DFT results

Formula & Symmetry & Functional & Density of states at the Fermi energy [per eV per atom] \\
\hline
Y2Pd2Ge & C2/c & r²SCAN & 0.33 \\
ordered Sr0.5Ca0.5Cu2 & Immm & r²SCAN & 0.38 \\
ZrTaCr4 & F-43m & r²SCAN & 0.53 \\
Sr2MnO3S & P4/nmm & r²SCAN & 0.14 \\